Computed values

Q: What does r²SCAN give for YRu₄P₃ (P4/mmm, #123)?
A: The interband part of Im ε(ω) at a photon energy of 0.5 eV is 78, the interband part of Im ε(ω) at a photon energy of 0.75 eV is 49, the interband part of Im ε(ω) at a photon energy of 1 eV is 26, the interband part of Im ε(ω) at a photon energy of 1.25 eV is 14, the interband part of Im ε(ω) at a photon energy of 1.5 eV is 12 and the interband part of Im ε(ω) at a photon energy of 2 eV is 13.

Task: estimate the r²SCAN result for Tm₃Mg₂Al₂ (Cmmm, #65).
Answer: interband part of Im ε(ω) at a photon energy of 3 eV 10 and interband part of Im ε(ω) at a photon energy of 5 eV 6.5

Q: What does r²SCAN give for In₅GaBi (P4/mmm, #123)?
A: The interband part of Im ε(ω) at a photon energy of 3 eV is 8.7 and the interband part of Im ε(ω) at a photon energy of 5 eV is 1.8.

Q: What does r²SCAN give for Zr₆CoNi (Amm2, #38)?
A: The interband part of Im ε(ω) at a photon energy of 0.5 eV is 98, the interband part of Im ε(ω) at a photon energy of 0.75 eV is 65, the interband part of Im ε(ω) at a photon energy of 1 eV is 48, the interband part of Im ε(ω) at a photon energy of 1.25 eV is 41, the interband part of Im ε(ω) at a photon energy of 1.5 eV is 35 and the interband part of Im ε(ω) at a photon energy of 2 eV is 25.

Q: What does r²SCAN give for LiAc₂Pt₄Si₃ (P4̄m2, #115)?
A: The interband part of Im ε(ω) at a photon energy of 0.5 eV is 64, the interband part of Im ε(ω) at a photon energy of 0.75 eV is 51, the interband part of Im ε(ω) at a photon energy of 1 eV is 30, the interband part of Im ε(ω) at a photon energy of 1.25 eV is 22, the interband part of Im ε(ω) at a photon energy of 1.5 eV is 18 and the interband part of Im ε(ω) at a photon energy of 2 eV is 13.

Task: estimate the r²SCAN result for DyCd₃ (Cmcm, #63).
Answer: interband part of Im ε(ω) at a photon energy of 3 eV 12 and interband part of Im ε(ω) at a photon energy of 5 eV 5.9

Q: What does r²SCAN give for TiW₄Cr (C2/m, #12)?
A: The interband part of Im ε(ω) at a photon energy of 0.5 eV is 71, the interband part of Im ε(ω) at a photon energy of 0.75 eV is 51, the interband part of Im ε(ω) at a photon energy of 1 eV is 54, the interband part of Im ε(ω) at a photon energy of 1.25 eV is 40, the interband part of Im ε(ω) at a photon energy of 1.5 eV is 32 and the interband part of Im ε(ω) at a photon energy of 2 eV is 26.

Task: estimate the r²SCAN result for Co3PdSb8 (P2/m).
Answer: interband part of Im ε(ω) at a photon energy of 3 eV 27 and interband part of Im ε(ω) at a photon energy of 5 eV 8.7

Q: What does r2SCAN+rVV10 give for K₂BaHgAs₂ (Pmc2₁, #26)?
A: The interband part of Im ε(ω) at a photon energy of 0.5 eV is 1.4, the interband part of Im ε(ω) at a photon energy of 0.75 eV is 1.8, the interband part of Im ε(ω) at a photon energy of 1 eV is 2.5, the interband part of Im ε(ω) at a photon energy of 1.25 eV is 3.7, the interband part of Im ε(ω) at a photon energy of 1.5 eV is 5.1 and the interband part of Im ε(ω) at a photon energy of 2 eV is 11.

Q: What does r²SCAN give for Hf₃TaNi₁₂ (P4/mmm, #123)?
A: The interband part of Im ε(ω) at a photon energy of 0.5 eV is 13, the interband part of Im ε(ω) at a photon energy of 0.75 eV is 12, the interband part of Im ε(ω) at a photon energy of 1 eV is 14, the interband part of Im ε(ω) at a photon energy of 1.25 eV is 18, the interband part of Im ε(ω) at a photon energy of 1.5 eV is 35 and the interband part of Im ε(ω) at a photon energy of 2 eV is 41.

Q: What does r²SCAN give for Y₆Rh₅Cu (Cmmm, #65)?
A: The interband part of Im ε(ω) at a photon energy of 3 eV is 9.7 and the interband part of Im ε(ω) at a photon energy of 5 eV is 8.8.

Task: estimate the r²SCAN result for Pa₂Pt₄BeSi₃ (P4̄m2, #115).
Answer: interband part of Im ε(ω) at a photon energy of 3 eV 9.3 and interband part of Im ε(ω) at a photon energy of 5 eV 11

Q: What does r²SCAN give for LaZnGa2Al (I-4m2)?
A: The interband part of Im ε(ω) at a photon energy of 3 eV is 22 and the interband part of Im ε(ω) at a photon energy of 5 eV is 9.0.

Task: estimate the r²SCAN result for YbCoIn5 (P4/mmm).
Answer: interband part of Im ε(ω) at a photon energy of 3 eV 16 and interband part of Im ε(ω) at a photon energy of 5 eV 5.9

Q: What does r²SCAN give for Zr₂Ru₅AlB₂ (P4/mbm, #127)?
A: The interband part of Im ε(ω) at a photon energy of 0.5 eV is 59, the interband part of Im ε(ω) at a photon energy of 0.75 eV is 42, the interband part of Im ε(ω) at a photon energy of 1 eV is 30, the interband part of Im ε(ω) at a photon energy of 1.25 eV is 21, the interband part of Im ε(ω) at a photon energy of 1.5 eV is 17 and the interband part of Im ε(ω) at a photon energy of 2 eV is 17.

Q: What does r²SCAN give for Y₂Al₂Sn (Cmmm, #65)?
A: The interband part of Im ε(ω) at a photon energy of 3 eV is 18 and the interband part of Im ε(ω) at a photon energy of 5 eV is 7.7.

Task: estimate the r2SCAN+rVV10 result for Ag₂BiSbTe₄ (I4̄m2, #119).
Answer: interband part of Im ε(ω) at a photon energy of 0.5 eV 137, interband part of Im ε(ω) at a photon energy of 0.75 eV 63, interband part of Im ε(ω) at a photon energy of 1 eV 43, interband part of Im ε(ω) at a photon energy of 1.25 eV 39, interband part of Im ε(ω) at a photon energy of 1.5 eV 27 and interband part of Im ε(ω) at a photon energy of 2 eV 28

Q: What does r2SCAN+rVV10 give for CaHfSb₂ (R3̄m, #166)?
A: The interband part of Im ε(ω) at a photon energy of 0.5 eV is 2.8, the interband part of Im ε(ω) at a photon energy of 0.75 eV is 2.8, the interband part of Im ε(ω) at a photon energy of 1 eV is 19, the interband part of Im ε(ω) at a photon energy of 1.25 eV is 22, the interband part of Im ε(ω) at a photon energy of 1.5 eV is 20 and the interband part of Im ε(ω) at a photon energy of 2 eV is 8.9.

Q: What does r²SCAN give for Ni₂Si₃ (P6₃/mmc, #194)?
A: The interband part of Im ε(ω) at a photon energy of 3 eV is 20 and the interband part of Im ε(ω) at a photon energy of 5 eV is 13.

Task: estimate the r2SCAN+rVV10 result for InSb2Se3 (P-3m1).
Answer: interband part of Im ε(ω) at a photon energy of 3 eV 21 and interband part of Im ε(ω) at a photon energy of 5 eV 5.8

Q: What does r²SCAN give for LaCo₂Ga (R3̄m, #166)?
A: The interband part of Im ε(ω) at a photon energy of 0.5 eV is 64, the interband part of Im ε(ω) at a photon energy of 0.75 eV is 37, the interband part of Im ε(ω) at a photon energy of 1 eV is 26, the interband part of Im ε(ω) at a photon energy of 1.25 eV is 23, the interband part of Im ε(ω) at a photon energy of 1.5 eV is 24 and the interband part of Im ε(ω) at a photon energy of 2 eV is 18.

Task: estimate the r²SCAN result for PdInSn₃ (C2/m, #12).
Answer: interband part of Im ε(ω) at a photon energy of 3 eV 13 and interband part of Im ε(ω) at a photon energy of 5 eV 4.5

Q: What does r²SCAN give for YSc₃Zn₄ (P4/mmm, #123)?
A: The interband part of Im ε(ω) at a photon energy of 3 eV is 12 and the interband part of Im ε(ω) at a photon energy of 5 eV is 6.1.

Task: estimate the r²SCAN result for Pd₆SbTe₂ (I4mm, #107).
Answer: interband part of Im ε(ω) at a photon energy of 3 eV 7.4 and interband part of Im ε(ω) at a photon energy of 5 eV 6.1

Task: estimate the r²SCAN result for HfIrPt₂ (P4/mmm, #123).
Answer: interband part of Im ε(ω) at a photon energy of 3 eV 33 and interband part of Im ε(ω) at a photon energy of 5 eV 13

Task: estimate the r²SCAN result for Ta2Pd (Fmmm).
Answer: interband part of Im ε(ω) at a photon energy of 3 eV 16 and interband part of Im ε(ω) at a photon energy of 5 eV 14

Task: estimate the r²SCAN result for CaY3Cu4 (R-3m).
Answer: interband part of Im ε(ω) at a photon energy of 0.5 eV 60, interband part of Im ε(ω) at a photon energy of 0.75 eV 44, interband part of Im ε(ω) at a photon energy of 1 eV 21, interband part of Im ε(ω) at a photon energy of 1.25 eV 11, interband part of Im ε(ω) at a photon energy of 1.5 eV 6.3 and interband part of Im ε(ω) at a photon energy of 2 eV 4.4

Q: What does r2SCAN+rVV10 give for La₂YAs₃ (P3̄m1, #164)?
A: The interband part of Im ε(ω) at a photon energy of 0.5 eV is 2.9, the interband part of Im ε(ω) at a photon energy of 0.75 eV is 9.8, the interband part of Im ε(ω) at a photon energy of 1 eV is 9.9, the interband part of Im ε(ω) at a photon energy of 1.25 eV is 9.4, the interband part of Im ε(ω) at a photon energy of 1.5 eV is 9.3 and the interband part of Im ε(ω) at a photon energy of 2 eV is 9.3.

Q: What does r²SCAN give for HfRu₄Sn₃ (I4/mmm, #139)?
A: The interband part of Im ε(ω) at a photon energy of 3 eV is 16 and the interband part of Im ε(ω) at a photon energy of 5 eV is 15.

Task: estimate the r²SCAN result for CaPd2AsP (I4mm).
Answer: interband part of Im ε(ω) at a photon energy of 0.5 eV 21, interband part of Im ε(ω) at a photon energy of 0.75 eV 14, interband part of Im ε(ω) at a photon energy of 1 eV 13, interband part of Im ε(ω) at a photon energy of 1.25 eV 13, interband part of Im ε(ω) at a photon energy of 1.5 eV 10 and interband part of Im ε(ω) at a photon energy of 2 eV 16

Q: What does r²SCAN give for Sc₂GeSe (R3̄m, #166)?
A: The interband part of Im ε(ω) at a photon energy of 3 eV is 10 and the interband part of Im ε(ω) at a photon energy of 5 eV is 7.8.

Task: estimate the r²SCAN result for Au₃In₂Sb₂ (C2/m, #12).
Answer: interband part of Im ε(ω) at a photon energy of 3 eV 12 and interband part of Im ε(ω) at a photon energy of 5 eV 4.4